CH3C(C)CH3* on Al/Ru-terminated RuAl(110) by RPBE//rev-vdW-DF2 (remark: the same calculation in rev-vdW-DF2 missed its lab check) -> formation energy ΔEf with respect to gaseous CH4 and H2 3.93 eV
fluorine interstitial (F_i) in amorphous Ga-Zn oxide with Ga:Zn = 1:2, site where it relaxes to a fluoride ion in the -1 charge state, d(F–Ga) = 1.96 Å, d(F–Zn) = 2.05, 2.42 Å, EF = EC, μ_F = ½E(F2) by HSE06 (relaxed in HSE06) (remark: a learned potential made the glass; not checked against measurements; one site in one model) -> formation energy in charge state -1 -3.23 eV
H interstitial near the interfaces of a HfO2/SiO2/Si(110) gate stack, 0.6 Å into the Si from interface 1, the upper (110) face of Si against SiO2, bonded to 1 Si at charge +1, bonded to 1 Si at charge -1, Fermi level at the VBM of Si, against H2 molecules by HSE06 (remark: one site in one model; its depth differs with its charge; not checked against measurements) -> defect formation energy in charge state -1 2.10 eV
CHOH adsorbed on Al/Cu-terminated η2-CuAl(001) (axes b < c < a) by r2SCAN+rVV10//rev-vdW-DF2 (remark: the same calculation in rev-vdW-DF2 missed its lab check) -> formation energy (gas-phase references: CH4, H2O, H2) 1.65 eV
interstitial hydrogen near the interface between Si3N4 and Si(111), 0.9 Å into the amorphous Si3N4 from interface 1, bonded to 1 N at charge +1, bonded to 1 N at charge -1, Fermi level at the VBM of Si, against H2 molecules by HSE06 (remark: one site in one model; not checked against measurements) -> defect formation energy in charge state +1 -1.19 eV
missing O atom near the SiO2-on-4H-SiC interface on the polar faces (model 3), 5.3 Å into the amorphous SiO2 from interface 1, the Si face, (0001), of 4H-SiC against SiO2, at a site bonded to 2 Si, Fermi level at the VBM of 4H-SiC, against O2 molecules by HISS (remark: one site in one model; not converged with the cell's size; not checked against measurements) -> defect formation energy in charge state +2 3.59 eV
CH2OH adsorbed on Rh(111) with an O precoverage of 11.9 nm⁻², simulation cell of 1.01 nm² in the surface plane by r2SCAN+rVV10//rev-vdW-DF2 (remark: the same calculation in rev-vdW-DF2 missed its lab check on clean surfaces; the layer rearranges into a higher form than its reference, and a lower one may exist; the slab's lower magnetic state isn't used) -> formation energy (gas-phase references: CH4, H2O, H2) 1.23 eV, shift in adsorption energy vs. the clean surface (positive if weaker) 0.36 eV
N replacing O near the interface between an Al2O3 overlayer and Al0.25Ga0.75N(0001), 2.9 Å into the amorphous Al2O3 from interface 2, the N face, (000-1), of Al0.25Ga0.75N against Al2O3, at a site bonded to 3 Al, Fermi level at the VBM of Al0.25Ga0.75N, against N2 molecules and O2 molecules by HISS (remark: one site in one model; its depth differs with its charge; not checked against measurements) -> defect formation energy in charge state +1 5.30 eV
O interstitial in amorphous In-Ga-Zn-O (In:Ga:Zn = 1:1:4), site stable as a peroxide at charge 0, O coordinated by Zn (2.00 Å) and In (2.20 Å), its partner O by Zn (1.97 Å) and Zn (1.99 Å), with EF at the CBM and the chemical potential taken from ½O2 by HSE06 (relaxed in HSE06) (remark: a learned potential made the glass; not checked against measurements, and a related check on crystals missed; one site in one model) -> formation energy in charge state 0 0.65 eV
chlorine substituting for oxygen in amorphous indium gallium zinc oxide (In:Ga:Zn = 1:1:2), at a host O position coordinated by In (2.04 Å), Zn (2.07 Å), Zn (2.10 Å), In (2.17 Å) before substitution, with the Fermi level at the conduction band bottom and ½Cl2, ½O2 as references by HSE06 (relaxed in HSE06) (remark: a learned potential made the glass; not checked against measurements; one site in one model; includes a lasting rearrangement of the glass) -> formation energy in charge state +1 0.51 eV
HCOO adsorbed on Mo(321) precovered with 1.8 acac per nm², 1.67 nm² cell, acac: acetylacetonate by r2SCAN+rVV10//rev-vdW-DF2 (remark: the same calculation in rev-vdW-DF2 missed its lab check on clean surfaces; the layer has a lower arrangement that the search missed) -> formation energy (gas-phase references: H2O, CH4, H2) -0.51 eV
Zr(CH3)2Cp adsorbed on Al-terminated D023-ZrAl3(110) by r2SCAN+rVV10//rev-vdW-DF2 (remark: the same calculation in rev-vdW-DF2 missed its lab check) -> formation energy relative to Zr(s), CH4(g) and H2(g) 4.93 eV
Si-site vacancy close to the SiO2/Si0.5Ge0.5(001) interface with relaxed Si0.5Ge0.5, interface 2, 3.3 Å into the Si0.5Ge0.5 layer, first shell 2 Ge + 2 Si, EF at the VBM (Si0.5Ge0.5), μ_Si from elemental Si by HISS (remark: one site in one model; not checked against measurements) -> defect formation energy in charge state +1 3.85 eV
N on O's site near the interface of amorphous HfO2 on amorphous In3GaZn2O8, 6.4 Å into the amorphous In3GaZn2O8 from interface 1, at a site bonded to 1 Ga + 2 In + 1 Zn, Fermi level at the VBM of amorphous In3GaZn2O8, against N2 molecules and O2 molecules by HISS (remark: one site in one model; includes a wider rearrangement of the stack; not converged with the cell's size; its depth differs with its charge; not checked against measurements) -> defect formation energy in charge state +5 -4.72 eV, defect formation energy in charge state +4 -3.42 eV
a Ge vacancy near the interface of Al2O3 on Ge(001), 0.6 Å into the Ge from interface 1, the upper (001) face of Ge against Al2O3, at a site bonded to 2 Ge + 2 O, Fermi level at the VBM of Ge, against Ge by HISS (remark: one site in one model; the defect moves or rebonds away from this site; its rebonding leaves an atom further out short of a bond; not converged with the cell's size; not checked against measurements) -> defect formation energy in charge state -3 4.16 eV, defect formation energy in charge state -4 4.76 eV
cyclo[C(CH3)CH(SiI2)CHCHCH] adsorbed on the mixed Sc/Si termination of ScSi(010), axes labelled c < a < b by optB88-vdW//rev-vdW-DF2 (remark: the same calculation in rev-vdW-DF2 missed its lab check; some starts fell apart, so it may be short-lived) -> formation energy (gas-phase reference states: CH4, SiH4, HI, H2) 1.71 eV
F interstitial in amorphous In-Ga-Zn-O (In:Ga:Zn = 2:2:1), site where it relaxes to a fluoride ion in the -1 charge state, d(F–Zn) = 2.00 Å, d(F–In) = 2.23, 2.30 Å, EF = EC, μ_F = ½E(F2) by DD-PBE0 (remark: a learned potential made the glass; not checked against measurements; one site in one model) -> formation energy in charge state -1 -4.31 eV
interstitial oxygen near the interface of SiO2 with Si0.75Ge0.25(110) pseudomorphically strained to Si, 0.3 Å into the Si0.75Ge0.25 from interface 1, bonded to 2 Si at charge 0, bonded to 2 Si at charge -2, Fermi level at the VBM of Si0.75Ge0.25, against O2 molecules by r²SCAN (remark: one site in one model; not checked against measurements) -> defect formation energy in charge state 0 -4.01 eV, defect formation energy in charge state -2 0.28 eV
NiSi2 (nickel disilicide) (space group Fm-3m), neutral Si vacancy (VSi) by optB86b-vdW on r2SCAN geometries (remark: not checked against measurements) -> formation energy referenced to bulk Si 0.56 eV
COOH adsorbed on Ru(0001) with an O precoverage of 5.9 nm⁻², simulation cell of 1.02 nm² in the surface plane by optB88-vdW//rev-vdW-DF2 (remark: the same calculation in rev-vdW-DF2 missed its lab check on clean surfaces) -> formation energy (gas-phase references: H2O, CH4, H2) 1.16 eV, shift in adsorption energy vs. the clean surface (positive if weaker) 0.20 eV
interstitial O near the interface of SiO2 on the polar faces of GaN, 0.1 Å into the GaN from interface 1, the Ga face, (0001), of GaN against SiO2, bonded to 2 Si at charge 0, bonded to 2 Ga at charge -2, Fermi level at the VBM of GaN, against O2 molecules by r²SCAN (remark: one site in one model; not checked against measurements) -> defect formation energy in charge state -1 1.33 eV, defect formation energy in charge state -2 2.95 eV
CHCHCCHCO adsorbate on Ir(100) by r2SCAN+rVV10//rev-vdW-DF2 (remark: the same calculation in rev-vdW-DF2 missed its lab check) -> formation energy (gas-phase references: CH4, H2O, H2) 4.63 eV
COOH* on Hf/N-terminated HfN(100) by rev-vdW-DF2 (remark: this method missed its lab check) -> formation energy (gas-phase references: H2O, CH4, H2) 0.50 eV
copper substituting for gallium near the interface of amorphous Al2O3 on amorphous InGa3Zn2O8, 0.4 Å into the amorphous InGa3Zn2O8 from interface 1, at a site bonded to 4 O, Fermi level at the VBM of amorphous InGa3Zn2O8, against fcc Cu and α-Ga by HISS (remark: one site in one model; includes a wider rearrangement of the stack; a hybrid's energy for a metal is a doubtful reference; not checked against measurements) -> defect formation energy in charge state +1 3.31 eV
CH3C(CH)CH adsorbed on Al/Cu-terminated θ-CuAl2 (101) slab by r2SCAN+rVV10//rev-vdW-DF2 (remark: the same calculation in rev-vdW-DF2 missed its lab check; the surface itself rearranges) -> formation energy ΔEf with respect to gaseous CH4 and H2 4.51 eV
an As vacancy near the interface of pseudomorphic In0.5Al0.5As on In0.5Ga0.5As(001), 0.7 Å into the In0.5Ga0.5As from interface 1, at a site bonded to 1 Al + 1 Ga + 2 In, Fermi level at the VBM of In0.5Ga0.5As, against grey As by HISS (remark: one site in one model; not checked against measurements) -> defect formation energy in charge state +3 2.83 eV, defect formation energy in charge state +2 2.99 eV, defect formation energy in charge state +1 2.58 eV, defect formation energy in charge state 0 3.56 eV, defect formation energy in charge state -1 4.54 eV, defect formation energy in charge state -2 5.98 eV
an Al vacancy near the interface of SiO2 on the polar faces of Al0.25Ga0.75N, 3.9 Å into the Al0.25Ga0.75N from interface 2, the N face, (000-1), of Al0.25Ga0.75N against SiO2, at a site bonded to 4 N, Fermi level at the VBM of Al0.25Ga0.75N, against fcc Al by r²SCAN (remark: one site in one model; not converged with the cell's size; an unsure charge correction; not checked against measurements) -> defect formation energy in charge state -3 13.28 eV
O interstitial near the interface between Al2O3 and Ga-terminated GaAs(001), 2.4 Å into the GaAs from interface 2, the lower cation-terminated (001) face of GaAs against Al2O3, bonded to 1 As + 1 Ga at charge 0, bonded to 4 Ga at charge -2, Fermi level at the VBM of GaAs, against O2 molecules by HISS (remark: one site in one model; its depth differs with its charge; not checked against measurements) -> defect formation energy in charge state -1 1.75 eV, defect formation energy in charge state -2 2.02 eV
N(CH3)2 adsorbed on Si-terminated NbSi2(10-12) precovered with 5.9 N per nm², simulation cell of 1.53 nm² in the surface plane by optB88-vdW//rev-vdW-DF2 (remark: the same calculation in rev-vdW-DF2 missed its lab check on clean surfaces; the surface itself rearranges; the layer has a lower arrangement that the search missed) -> formation energy (gas-phase references: CH4, NH3, H2) 0.47 eV, shift in adsorption energy vs. the clean surface (positive if weaker) -0.03 eV
chlorine substituting for oxygen in amorphous indium gallium zinc oxide (In:Ga:Zn = 5:1:6), O site originally coordinated by Ga (1.82 Å) and two In (2.13, 2.19 Å), EF at the CBM, referenced to ½Cl2 and ½O2 by DD-PBE0 (remark: a learned potential made the glass; not checked against measurements; one site in one model; the ion has left its site, so it's more like an interstitial near a neutral vacancy; includes a lasting rearrangement of the glass) -> formation energy in charge state -1 3.53 eV
fluorine interstitial (F_i) in amorphous Ga-Zn oxide with Ga:Zn = 5:1, site where it relaxes to a fluoride ion in the -1 charge state, F coordinated to Ga (1.96 Å) and Zn (2.23 Å), Fermi level at the CBM, relative to ½F2 by HSE06 (relaxed in HSE06) (remark: a learned potential made the glass; not checked against measurements; one site in one model) -> formation energy in charge state -1 -3.77 eV
F interstitial in amorphous In-Ga-Zn-O (In:Ga:Zn = 1:4:1), site where it relaxes to a fluoride ion in the -1 charge state, F coordinated to Ga (1.88 Å) and In (2.18 Å), Fermi level at the CBM, relative to ½F2 by r²SCAN (remark: a learned potential made the glass; not checked against measurements; one site in one model) -> formation energy in charge state -1 -3.85 eV